First-principles data

We ran LC-ωPBE-D3(BJ)/SMD//B3LYP-D4 on the aqueous oxidation of the Si-Si bond of SiF-Si across the dimer of a nine-atom cage cut from Si(100) and capped with H (a cluster model of silicon) by H2O2 (stepwise oxidation mechanism, 3 additional explicit waters, etchant concentration 1 mol/L) (remark: this method missed its lab check) and found that its Gibbs free energy barrier at 25 °C (largest rise from the reactants or any preceding minimum) is 105.5 kJ/mol and its lg(k/s⁻¹) per bond from Eyring theory at 25 °C and c(etchant) = 1 mol/L is -5.7.
We ran ωB97M-V//ωB97X-D3(BJ) on [In(CF3)]⁻ → CF3 + In⁻ (gas phase) (remark: not checked against measurements; an atom's spin-orbit lowering may be too small) and found that its dissociation energy D_0 is 3.03 eV.
When B on Si's site next to N on O's site in alpha-quartz SiO2 [P3221] (charge +1, C1 symmetry, atom: the defect's B, with 2 O and 1 N as neighbours) is calculated with DFT-r2SCAN, the largest wavenumber from the one-atom partial Hessian (rest of the lattice frozen) is 1265 cm-1, the Einstein-oscillator wavenumber ν̃_E for one atom vibrating along its second-stiffest axis in an otherwise rigid lattice is 967 cm-1 and the lowest vibrational wavenumber from the single-atom partial Hessian (all other atoms frozen) is 610 cm-1.
When the intermediate in the aqueous cleavage of the B-O bond of B(OH)2-OB(OH)2 (a cluster model of B2O3) by water (helped by H3PO4) (3 further explicit waters, etchant at 1 mol/L, associative path; at this point: adduct) is calculated with B3LYP-D4/C-PCM, the B–O_LG distance (LG: leaving group) is 1.478 Å.
We ran rev-vdW-DF2 on SiH2N(C(CH3)(NCH3))(CH3) adsorbed on the Ir(111) surface and found that its net Bader charge of the adsorbate is 0.25 e, its Δφ on adsorption at 1.03 nm² per adsorbate is -1.32 eV and its upper end of the adsorbate's harmonic vibrational spectrum is 3041 cm-1.
When a C atom (bonded to 2 C and N) of intact adsorbed aniline on pristine (001) facet of m-HfO2 (adsorbed at a surface density of 0.95 × 10¹⁴ per cm²) is calculated with PBEsol ΔSCF on r2SCAN+rVV10 geometries (remark: not checked against measurements; the surface is metastable, as it has a lower form), the C 1s binding energy shift vs. C bound to N and 2 C in gaseous aniline is 0.12 eV.
When an In atom (bonded to 5 O at 2.06 to 2.30 Å) in low-density a-InGaZnO4 (ρ = 4.75 g/cm³) (defect-free, melt-quenched sample 6) is calculated with DFT-r2SCAN (remark: such values missed their lab check, which had only other elements; a learned potential made the glass), the indium-115 quadrupolar coupling C_Q is -148 MHz and the EFG asymmetry parameter η is 0.08.
We ran CCSD(T)//ωB97X-D3(BJ) on dissociative electron capture by gaseous C2F5Cl to give C2F5 + Cl⁻ (parent molecule: chloropentafluoroethane) (remark: not checked against measurements) and found that its reaction threshold energy from thermochemistry at 0 K is 0.10 eV.
We ran r2SCAN+rVV10 on the band of the Si-B stretch of BH2 bonded to two Si (mixed with the wag of BH2 bonded to two Si; motion of the slab's own bonds; the higher in wavenumber of 2 such; one mode per cell) at the reacting site after the step BH3(g) + H* → BH2* + H2(g) (at a surface Si atom) on H-covered Si(001)-2×1 (2.4 nm² cell) (remark: the product may have lower forms) and found that its average interatomic distance in the bonds that stretch is 1.926 Å, its k_∥ (Cartesian, interatomic, along the bond) is 13.0 eV/Å² and its contribution of the assigned motion to the band is 47 %.
When the O self-interstitial (O_i) in zinc(II) oxide (in the q = 0 charge state) is calculated with DFT-r2SCAN, the Bader partial charge q on one oxygen atom lying 0.0 Å from the defect center is -0.72 e, the Bader partial charge q on one oxygen atom lying 1.5 Å from the defect center is -0.70 e, the ⟨q_Bader⟩ over 2 Zn atoms at 1.9 Å from the defect centre is 1.28 e, the Bader partial charge q on one zinc atom lying 2.6 Å from the defect center is 1.30 e, the Bader partial charge q on one zinc atom lying 2.7 Å from the defect center is 1.28 e and the ⟨q_Bader⟩ over 2 O atoms at 2.8 Å from the defect centre is -1.27 e.
We ran r2SCAN molecular dynamics on one impact of a neutral 25 eV Cl atom on W(110) without adsorbates (θ_i = 0° from the normal, aim point 0.1 Å off the topmost W, impact parameter b = 0.10 Å (top W) and 1.48 Å (W, 2.1 Å deep), T_slab = 0 K, depth = 0 at the topmost host atom, positive downward) (remark: one trajectory, not a mean) and found that its projectile d_NN (t = 34.3 fs) is 2.86 Å and its projectile d_NN (t = 41.3 fs) is 3.71 Å.
We ran r2SCAN + T-matrix and Boltzmann transport on Al-site Nb (Nb_Al) in α-aluminium oxide (direction-averaged, defect charge +2, carrier-phonon scattering not included) (remark: this method missed its lab check on dopants that give free carriers; the defect's scattering is probably a little low; may not be converged in the phonon mesh) and found that its concentration of defects at which the phonon thermal conductivity at 300 K falls by 10% is 2e+19 cm^-3 and its concentration of defects at which the phonon thermal conductivity at 300 K falls by 50% is 3.6e+20 cm^-3.
We ran r2SCAN-D4//PBE0-D3(BJ) on the gas-phase reaction PMe3 + H2O → PMe2(OH) + CH4 (remark: not checked against measurements) and found that its 298 K reaction enthalpy is -43.5 kJ/mol.
When vacancy-assisted diffusion of substitutional Ge on Si sites in CaF2-type nickel disilicide (path: the lowest for long-range travel) is calculated with RPBE (remark: not checked against measurements), the minimum eigenvalue of ΔP_ij = P_ij(saddle) − ⟨P_ij(ground state)⟩, averaged over orientations, P being the elastic dipole tensor (positive for expansion) is 0.6 eV, the intermediate principal value of the saddle-point elastic dipole tensor relative to the orientation-averaged ground state (positive = expansive) is 1.6 eV and the highest principal value of the activation elastic dipole tensor (saddle point minus orientation-averaged ground state, positive for expansion) is 4.3 eV.
When an O atom (in C4H10AlO; bonded to C and Al, and to Rh of the surface) of reacted AlMe2(OiPr) (split into C4H10AlO (on Rh) and CH3 (on Rh)) on bare Rh(111) (coverage 1.01 per nm²) is calculated with RPBE ΔSCF on r2SCAN+rVV10 geometries (remark: its lab check passed, but had no case like this; other products may be lower), the O 1s core-level binding energy relative to E_F (calibrated against one experimental peak) is 530.92 eV.
When a missing O atom adjacent to Zr-site Al (v_O–Al_Zr) in monoclinic zirconium oxide (charge -1, on the O site with 4 Zr at 2.15 to 2.27 Å, atom: Zr with 6 O at 2.07 to 2.30 Å, 2.1 Å from the defect) is calculated with HSE06 ΔSCF on r2SCAN geometries (remark: such values missed their lab check, which had only other elements), the Zr 3d core-electron binding energy shift (ΔCEBE) relative to the pristine lattice is -1.41 eV.
We ran scalar-relativistic ωB97M-V on the cesium–lead neutral-atom pair in isolation (lowest-energy state found, with respect to the isolated atoms) (remark: not checked against measurements; lacks spin-orbit coupling, which matters here) and found that its pair potential V(r) at r = 1.2 Å is 172.0 eV, its pair potential V(r) at r = 1.3 Å is 117.4 eV, its pair potential V(r) at r = 1.4 Å is 81.54 eV, its pair potential V(r) at r = 1.5 Å is 57.29 eV, its pair potential V(r) at r = 1.6 Å is 40.53 eV and its pair potential V(r) at r = 1.8 Å is 20.41 eV.
We ran optB88-vdW//rev-vdW-DF2 on single-atom P adsorbate on the Mo(321) facet (remark: the same calculation in rev-vdW-DF2 missed its lab check) and found that its formation energy with PH3(g) and H2(g) as reference states is -2.58 eV.
When the gas-phase reaction YCl3(NCMe) → YCl3 + MeCN (NCMe: acetonitrile) is calculated with a collision-limit estimate on ωB97M-V//PBE0-D3(BJ) (remark: not checked against measurements), the log10 of an upper bound on the high-pressure rate constant in s⁻¹ at 200 °C is 2.4, the log10 of an upper bound on the high-pressure rate constant in s⁻¹ at 300 °C is 4.9 and the log10 of an upper bound on the high-pressure rate constant in s⁻¹ at 400 °C is 6.6.
We ran DFT-r2SCAN on Al on Ga's site next to interstitial F in wurtzite GaN [P63mc] (charge +1, Cs symmetry, local vibrational mode: the 2nd highest of 7) (remark: may lie within the host's longitudinal optical band) and found that its mode kinetic energy fraction on N at 1.85 Å from the defect Al atom (higher value of 2 such neighbors) is 0.22, its normalized kinetic energy distribution (KED) weight in the mode for a neighboring N atom 1.87 Å away from the defect's Al is 0.19, its kinetic energy distribution (KED) fraction for the Al atom in the defect is 0.17, its mode kinetic energy fraction on N at 1.85 Å from the defect Al atom (lower value of 2 such neighbors) is 0.12, its kinetic energy distribution (KED) fraction for the F atom in the defect is 0.07 and its normalized kinetic energy distribution (KED) weight in the mode for a neighboring N atom 1.53 Å away from the defect's F is 0.02.
We ran ωB97X-D3(BJ) on gaseous BH3(OH2)⁺ (doublet, cation of: aquatrihydridoboron) and found that its Hirshfeld charge on B is 0.23 e, its q_min (Hirshfeld, one terminal H on central B) is -0.01 e, its highest Hirshfeld charge on a terminal H atom bonded to the central B is 0.11 e, its Hirshfeld charge on the aqua ligand is 0.56 e, its B Hirshfeld spin population is 0.41 and its minimum Hirshfeld spin population ρ_s among H atoms bonded only to the central B is 0.02.
We ran DFT-PBEsol on the Au solute atom at the (111) surface of nickel [Fm-3m] (fcc-site adsorption of atomic Au on the terrace, line density 1 per 7.3 Å of step, non-reconstructed (332) vicinal face with close-packed B steps (triangular risers), 11.3 Å terrace width) and found that its height relative to the unrelaxed terrace is 2.00 Å and its minimum Au-Ni distance is 2.49 Å.
When WCl6 adsorbed on bare NiAl(110) (coverage 1.08 per nm², reacted: split into WCl4 (on Al and Ni) and 2 × Cl (on Al and Ni), 2 W-Cl bonds opened) is calculated with rev-vdW-DF2 (remark: the same calculation in r2SCAN+rVV10 missed its lab check; other products may be lower), the reactive adsorption energy relative to the gas-phase molecule (negative = exothermic) is -3.36 eV.
When the MnP-type NiSi(010) / one sheet of graphene / MnP-type NiSi(010) junction (layers listed bottom up, coincidence at 3:16:3 surface cells, strain ≤ 1.9%, successive twists 10° then 10° between close-packed directions, zigzag direction for the 2D sheet) is calculated with r2SCAN + Landauer transport (remark: this method missed its lab check on sharp joins of pure metals; an idealized interface; may not be converged; a lower structure may exist), the RA product is 4.69 fΩ m², the ⟨R⟩, average electron reflection probability is 72.5 % and the Landauer G/A is 0.1545 ×10¹⁵ S/m².